Computed values

monoclinic In$_{6}$GaAs$_{7}$ (space group No. 8), P on the As site (site 3 of 7), 1 in 21 by HSE06 -> calculated maximum gap around the Fermi energy 0.363 eV, calculated E$_{LUMO}$ − E$_{HOMO}$ 0.363 eV
cubic RaHfO$_{3}$ (space group No. 221), neutral O self-interstitial, 35-atom cell by HSE06 (remark: doubtful) -> calculated maximum gap around the Fermi energy 3.007 eV